Computed values

When In-P bond oxidation in an aqueous medium with Br$_{2}$ as the oxidizing agent (InP represented by an InCl$_{2}$(H$_{2}$O)-PH$_{2}$ cluster) (stepwise oxidation mechanism, 3 additional explicit waters, etchant concentration 1 mol/L) is calculated with ωB97M-V/C-PCM//B3LYP-D4 (remark: this method missed its lab check; the change with temperature is unreliable; rough, as its top isn't a saddle; the metal has fewer neighbors than in many solids, so may react far more easily than its film; the metal may hold too few waters; ωB97M-V's barriers on metals are below measured ones), the log10 of the Eyring rate constant per bond (s⁻¹) at 80 °C and 1 M etchant is 10.1. We ran DLPNO-CCSD(T)/CBS//B3LYP-D4 plus ωB97M-V/SMD solvation on the aqueous cleavage of the Si-O bond of Si(OH)2F-OSi(OH)3 (a cluster model of SiO2) by HF (1 further explicit water, etchant at 1 mol/L, associative path) (remark: this method missed its lab check; the change with temperature is unreliable) and found that its log10 of the Eyring rate constant per bond (s⁻¹) at 80 °C and 1 M etchant is 2.1. When HF$_{2}$⁻-induced splitting of Ge(SiH$_{3}$)(OH)F-SiH$_{3}$ (SiGe model cluster) at its Ge–Si bond under aqueous conditions (microsolvated by 3 extra waters, 1 mol/L etchant, associative route) is calculated with PBE0-D3(BJ)/SMD//B3LYP-D4 (remark: this method missed its lab check; the change with temperature is unreliable; ωB97M-V's barriers for Ge and SiGe are far above those from measured etch rates), the log10 of the Eyring rate constant per bond (s⁻¹) at 80 °C and 1 M etchant is -9.7. We ran PBE0-D3(BJ)/SMD//B3LYP-D4 on the aqueous cleavage of the Sn-O bond of SnF3-OSi(OH)3 (a cluster model of a silicate of Sn) by F⁻ (3 further explicit waters, etchant at 1 mol/L, a path on which the metal first binds the new group) (remark: this method missed its lab check; the change with temperature is unreliable; rough, as its top isn't a saddle; the metal has fewer neighbors than in many solids, so may react far more easily than its film; the metal may hold too few waters; ωB97M-V's barriers on metals are below measured ones; forms with a further bridge, which can be much lower, were left out) and found that its log10 of the Eyring rate constant per bond (s⁻¹) at 80 °C and 1 M etchant is 3.5. When Ge-Si bond oxidation in an aqueous medium with H$_{2}$SO$_{5}$ as the oxidizing agent (SiGe represented by a GeH$_{2}$(OH)-SiH$_{3}$ cluster) (multi-step oxidation pathway, 3 extra explicit waters, 1 mol L⁻¹ pre-associated etchant) is calculated with ωB97M-V/C-PCM//B3LYP-D4 (remark: this method missed its lab check; the change with temperature is unreliable; ωB97M-V's barriers for Ge and SiGe are far above those from measured etch rates), the log₁₀(k$_{TST}$/s⁻¹) per bond (80 °C, [preassociated etchant] = 1 M) is -0.9 and the log₁₀(k$_{TST}$/s⁻¹) per bond (130 °C, [preassociated etchant] = 1 M) is -0.4. When the Si–N bond-breaking reaction between OH⁻ and a cluster mimicking silicon nitride (SiF$_{3}$-NHSiH$_{3}$) under aqueous conditions (A-type (associative) path, +1 explicit H2O, 1 M etchant) is calculated with PBE0-D3(BJ)/SMD//B3LYP-D4 (remark: this method missed its lab check; the change with temperature is unreliable; with so few waters the barrier may be far off; ωB97M-V's Si-N barriers are far below those from measured etch rates), the log10 of the Eyring rate constant per bond (s⁻¹) at 80 °C and 1 M etchant is 3.3. We ran PBE0-D3(BJ)/SMD//B3LYP-D4 on the oxidation of the Ge–Ge bond in the Ge model cluster GeH$_{2}$(GeH$_{3}$)-GeH$_{3}$ by aqueous H$_{2}$O$_{2}$ (oxidation in a single concerted step, etchant 1 M, no additional explicit water) (remark: this method missed its lab check; the change with temperature is unreliable; a closed shell was kept, though an open one is lower; B3LYP-D4 and ωB97M-V disagree, so the saddle may be misplaced; ωB97M-V's barriers for Ge and SiGe are far above those from measured etch rates) and found that its log10 of the Eyring rate constant per bond (s⁻¹) at 80 °C and 1 M etchant is -11.5. When Zn–O bond scission in Zn(OH)(H$_{2}$O)$_{2}$–OSn(OH)$_{3}$ by the HF$_{2}$⁻ ion in water (cluster model of In-, Ga-, Zn- or Sn-based oxides like IGZO or ITO) (with 3 extra explicit water molecules and 1 M etchant, route where the new group first attaches to the metal) is calculated with ωB97M-V/C-PCM//B3LYP-D4 (remark: this method missed its lab check; the change with temperature is unreliable; the metal has fewer neighbors than in many solids, so may react far more easily than its film; the metal may hold too few waters; ωB97M-V's barriers on metals are below measured ones; forms with a further bridge, which can be much lower, were left out), the log10 of the Eyring rate constant per bond (s⁻¹) at 80 °C and 1 M etchant is 5.9. We ran r2SCAN-D4/SMD//B3LYP-D4 on nucleophilic attack by F⁻(aq) on the SiON model cluster Si(OH)$_{3}$-OSi(NH$_{2}$)$_{3}$ with rupture of the Si–O bond (microsolvated by 3 extra waters, 1 mol/L etchant, associative route) (remark: this method missed its lab check; the change with temperature is unreliable) and found that its log10 of the Eyring rate constant per bond (s⁻¹) at 80 °C and 1 M etchant is 3.7. We ran PBE0-D3(BJ)/SMD//B3LYP-D4 on the rupture of the Si–N linkage of Si(OH)$_{2}$F-NHSiH$_{3}$, a molecular model of silicon nitride, by HF together with H$_{3}$PO$_{4}$ in aqueous medium (3 extra explicit H2O, [preassociated etchant] = 1 M, associative mechanism) (remark: this method missed its lab check; the change with temperature is unreliable; ωB97M-V's Si-N barriers are far below those from measured etch rates) and found that its log₁₀(k$_{TST}$/s⁻¹) per bond (80 °C, [preassociated etchant] = 1 M) is 3.8 and its log₁₀(k$_{TST}$/s⁻¹) per bond (160 °C, [preassociated etchant] = 1 M) is 3.3. When the H$_{3}$O⁺ acid hydrolysis of the Si-H bond in Si(SiH$_{3}$)F$_{2}$-H in aqueous solution (Si cluster model) (microsolvated by 3 extra waters, 1 mol/L etchant, associative route) is calculated with ωB97M-V/C-PCM//B3LYP-D4 (remark: this method missed its lab check; the change with temperature is unreliable; probably too high, as the hydronium must stay beside the bond), the log10 of the Eyring rate constant per bond (s⁻¹) at 80 °C and 1 M etchant is -5.9 and the log10 of the Eyring rate constant per bond (s⁻¹) at 160 °C and 1 M etchant is -4.3. We ran PBE0-D3(BJ)/SMD//B3LYP-D4 on bond-breaking attack by aqueous F⁻, with NH$_{4}$⁺ present, on the Si–C bond of the low-k SiOCH model cluster Si(OSiH$_{3}$)(OH)$_{2}$–CH$_{3}$ (3 extra explicit H2O, [preassociated etchant] = 1 M, associative mechanism) (remark: this method missed its lab check; the change with temperature is unreliable) and found that its log₁₀(k$_{TST}$/s⁻¹) per bond (80 °C, [preassociated etchant] = 1 M) is -13.0. We ran PBE0-D3(BJ)/SMD//B3LYP-D4 on the aqueous oxidation of the Ge-Ge bond of Ge(GeH3)(SiH3)(OH)-GeH3 (a cluster model of SiGe) by peracetic acid (3 further explicit waters, etchant at 1 mol/L, one-step oxidation) (remark: this method missed its lab check; ωB97M-V's barriers for Ge and SiGe are far above those from measured etch rates) and found that its log10 of the Eyring rate constant per bond (s⁻¹) at 25 °C and 1 M etchant is -6.0. We ran LC-ωPBE-D3(BJ)/SMD//B3LYP-D4 on the aqueous cleavage of the Si-O bond of Si(CH=CH2)(CH3)2-OSiH3 (a cluster model of a silylated oxide or low-k film) by H3PO4 (3 further explicit waters, etchant at 1 mol/L, direct path with no adduct) (remark: this method missed its lab check; the change with temperature is unreliable) and found that its log10 of the Eyring rate constant per bond (s⁻¹) at 80 °C and 1 M etchant is -2.8 and its log10 of the Eyring rate constant per bond (s⁻¹) at 160 °C and 1 M etchant is -1.7. When Al-As bond oxidation in an aqueous medium with Br$_{2}$ as the oxidizing agent (AlAs represented by an Al(OH)$_{2}$(H$_{2}$O)-AsH$_{2}$ cluster) (stepwise oxidation mechanism, 3 additional explicit waters, etchant concentration 1 mol/L) is calculated with ωB97M-V/C-PCM//B3LYP-D4 (remark: this method missed its lab check; the change with temperature is unreliable; rough, as its top isn't a saddle; the metal has fewer neighbors than in many solids, so may react far more easily than its film; the metal may hold too few waters; ωB97M-V's barriers on metals are below measured ones), the log10 of the Eyring rate constant per bond (s⁻¹) at 80 °C and 1 M etchant is 10.7. We ran ωB97M-V/C-PCM//B3LYP-D4 on the aqueous cleavage of the Si-N bond of Si(NHSiH3)(NH2)2-NHSiH3 (a cluster model of silicon nitride) by H2F3⁻ (3 further explicit waters, etchant at 1 mol/L, associative path) (remark: this method missed its lab check; the change with temperature is unreliable; probably overstates the barrier, as another protonated group would leave first; ωB97M-V's Si-N barriers are far below those from measured etch rates) and found that its log10 of the Eyring rate constant per bond (s⁻¹) at 80 °C and 1 M etchant is 4.9. When hydrolysis of the Zr–O bond in the ZrO$_{2}$ cluster model Zr(OH)$_{3}$-OZr(OH)$_{3}$ by H2O in aqueous solution (no explicit water beyond the model, etchant concentration 1 mol·L⁻¹, hydrolysis mechanism) is calculated with ωB97M-V/C-PCM//B3LYP-D4 (remark: this method missed its lab check; the change with temperature is unreliable; the metal has fewer neighbors than in many solids, so may react far more easily than its film; the metal may hold too few waters; ωB97M-V's barriers on metals are below measured ones; forms with a further bridge, which can be much lower, were left out), the base-10 logarithm of the per-bond Eyring rate (s⁻¹) in neat water at 80 °C is 2.0 and the base-10 logarithm of the per-bond Eyring rate (s⁻¹) in neat water at 160 °C is 3.9. When hydrolysis of the Si–O bond in the SiO$_{2}$ cluster model Si(OH)$_{2}$F-OSi(OH)$_{3}$ by H2O in aqueous solution (cluster-continuum, 1 added explicit waters, pure H2O, addition–elimination via an adduct) is calculated with PBE0-D3(BJ)/SMD//B3LYP-D4 (remark: this method missed its lab check; the change with temperature is unreliable), the base-10 logarithm of the per-bond Eyring rate (s⁻¹) in neat water at 80 °C is 0.3 and the base-10 logarithm of the per-bond Eyring rate (s⁻¹) in neat water at 160 °C is 0.9. We ran LC-ωPBE-D3(BJ)/SMD//B3LYP-D4 on the aqueous cleavage of the Si-N bond of Si(NH2)2(OH)-NHSiH3 (a cluster model of silicon nitride) by F⁻ (4 further explicit waters, etchant at 1 mol/L, associative path) (remark: this method missed its lab check; the change with temperature is unreliable; ωB97M-V's Si-N barriers are far below those from measured etch rates) and found that its log10 of the Eyring rate constant per bond (s⁻¹) at 80 °C and 1 M etchant is 1.5. When the aqueous cleavage of the Si-H bond of Si-H on the dimer of a nine-atom cage cut from Si(100) and capped with H (a cluster model of silicon) by F⁻ (microsolvated by 3 extra waters, 1 mol/L etchant, associative route) is calculated with LC-ωPBE-D3(BJ)/SMD//B3LYP-D4 (remark: this method missed its lab check; the change with temperature is unreliable), the log10 of the Eyring rate constant per bond (s⁻¹) at 80 °C and 1 M etchant is -10.5. When the Si-N bond-breaking reaction in wet etching of silicon nitride by aqueous H₃PO₄ plus H₃O⁺ (cluster model Si(OH)₃-NHSi(OH)₃) (3 more waters included explicitly, 1 mol dm⁻³ etchant with its components already associated, proceeds associatively) is calculated with ωB97M-V/C-PCM//B3LYP-D4 (remark: this method missed its lab check; the change with temperature is unreliable; ωB97M-V's Si-N barriers are far below those from measured etch rates), the log₁₀(k$_{TST}$/s⁻¹) per bond (80 °C, [preassociated etchant] = 1 M) is 2.8 and the log₁₀(k$_{TST}$/s⁻¹) per bond (160 °C, [preassociated etchant] = 1 M) is 2.3. When the aqueous oxidation of the Ge-Ge bond of GeH3-GeH3 (a cluster model of germanium) by H2O2 with NH3 (3 further explicit waters, etchant at 1 mol/L, its parts already together, one-step oxidation) is calculated with PBE0-D3(BJ)/SMD//B3LYP-D4 (remark: this method missed its lab check; the change with temperature is unreliable; ωB97M-V's barriers for Ge and SiGe are far above those from measured etch rates), the log₁₀(k$_{TST}$/s⁻¹) per bond (80 °C, [preassociated etchant] = 1 M) is -8.3. When the BN cluster model B(NH$_{2}$)(OH)–NHB(NH$_{2}$)$_{2}$ undergoing B–N bond cleavage by H$_{3}$PO$_{4}$ (aq) (microsolvated by 3 extra waters, 1 mol/L etchant, associative route) is calculated with ωB97M-V/C-PCM//B3LYP-D4 (remark: this method missed its lab check; the change with temperature is unreliable; probably overstates the barrier, as another protonated group would leave first), the log10 of the Eyring rate constant per bond (s⁻¹) at 80 °C and 1 M etchant is 6.4 and the log10 of the Eyring rate constant per bond (s⁻¹) at 160 °C and 1 M etchant is 5.8. We ran LC-ωPBE-D3(BJ)/SMD//B3LYP-D4 on the aqueous cleavage of the B-O bond of BF$_{2}$-OSi(OH)$_{3}$ (a cluster model of borosilicate glass) by OH⁻ with N(CH$_{3}$)$_{4}$⁺ (3 extra explicit H2O, [preassociated etchant] = 1 M, associative mechanism) (remark: this method missed its lab check; the change with temperature is unreliable) and found that its log₁₀(k$_{TST}$/s⁻¹) per bond (80 °C, [preassociated etchant] = 1 M) is -1.5. We ran PBE0-D3(BJ)/SMD//B3LYP-D4 on the aqueous oxidation of the Si-H bond of SiH$_{2}$(GeH$_{3}$)-H (a SiGe cluster model) by H$_{2}$O$_{2}$ with NH$_{3}$ (multi-step oxidation pathway, 3 extra explicit waters, 1 mol L⁻¹ pre-associated etchant) (remark: this method missed its lab check; the change with temperature is unreliable) and found that its log₁₀(k$_{TST}$/s⁻¹) per bond (80 °C, [preassociated etchant] = 1 M) is -2.7. We ran LC-ωPBE-D3(BJ)/SMD//B3LYP-D4 on Si–Si bond scission by OH⁻ in water for the silicon model cluster Si(SiH$_{3}$)F$_{2}$–SiH$_{3}$ (no further explicit waters, etchant at 1 mol/L, associative path) (remark: this method missed its lab check; the change with temperature is unreliable; with so few waters the barrier may be far off) and found that its log10 of the Eyring rate constant per bond (s⁻¹) at 80 °C and 1 M etchant is 5.4. When the attack of HF$_{2}$⁻, accompanied by NH$_{4}$⁺, that cleaves the Ge–Si bond of GeH$_{2}$(OH)-SiH$_{3}$ (a molecular model of SiGe) in water (with 3 extra waters treated explicitly, 1 mol L⁻¹ preassembled etchant, direct pathway involving no adduct) is calculated with ωB97M-V/C-PCM//B3LYP-D4 (remark: this method missed its lab check; the change with temperature is unreliable; ωB97M-V's barriers for Ge and SiGe are far above those from measured etch rates), the log₁₀(k$_{TST}$/s⁻¹) per bond (80 °C, [preassociated etchant] = 1 M) is -11.2. We ran ωB97M-V/C-PCM//B3LYP-D4 on Si–O bond cleavage in Si(OH)F$_{2}$-OSiH$_{3}$ (a cluster model of SiO$_{2}$) by HF in aqueous solution (A-type (associative) path, +1 explicit H2O, 1 M etchant) (remark: this method missed its lab check; the change with temperature is unreliable) and found that its log10 of the Eyring rate constant per bond (s⁻¹) at 80 °C and 1 M etchant is 2.4. We ran r2SCAN-D4/SMD//B3LYP-D4 on Si-O hydrolysis in Si(NH$_{2}$)$_{2}$(OH)-OSiH$_{3}$ (SiON cluster model, aqueous, NH$_{3}$-assisted) (microsolvated by 3 extra waters, 1 mol/L etchant, associative route) (remark: this method missed its lab check; the change with temperature is unreliable; probably overstates the barrier, as another protonated group would leave first) and found that its log10 of the Eyring rate constant per bond (s⁻¹) at 80 °C and 1 M etchant is 1.9. When F⁻-induced Ge–Si bond scission in the SiGe model cluster GeH$_{2}$(SiH$_{3}$)-SiH$_{3}$ in water (6 additional explicit water molecules, 1 M etchant, direct pathway without adduct formation) is calculated with LC-ωPBE-D3(BJ)/SMD//B3LYP-D4 (remark: this method missed its lab check; the change with temperature is unreliable; rough, as its top isn't a saddle; ωB97M-V's barriers for Ge and SiGe are far above those from measured etch rates), the log10 of the Eyring rate constant per bond (s⁻¹) at 80 °C and 1 M etchant is -14.7. When the aqueous-phase hydrolysis of the Si-O linkage by H$_{3}$O⁺ in the Si(CH$_{3}$)(OH)$_{2}$-OSiH$_{3}$ cluster representing a low-κ organosilicate dielectric (A-type (associative) path, +1 explicit H2O, 1 M etchant) is calculated with r2SCAN-D4/SMD//B3LYP-D4 (remark: this method missed its lab check; the change with temperature is unreliable; with so few waters the barrier may be far off), the log10 of the Eyring rate constant per bond (s⁻¹) at 80 °C and 1 M etchant is -0.9 and the log10 of the Eyring rate constant per bond (s⁻¹) at 160 °C and 1 M etchant is 0.3. When the aqueous cleavage of the Si-Ge bond of SiH3-GeH3 (a cluster model of SiGe) by OH⁻ with N(CH3)4⁺ (3 further explicit waters, etchant at 1 mol/L, its parts already together, associative path) is calculated with PBE0-D3(BJ)/SMD//B3LYP-D4 (remark: this method missed its lab check; the change with temperature is unreliable; ωB97M-V's barriers for Ge and SiGe are far above those from measured etch rates), the log₁₀(k$_{TST}$/s⁻¹) per bond (80 °C, [preassociated etchant] = 1 M) is 4.3.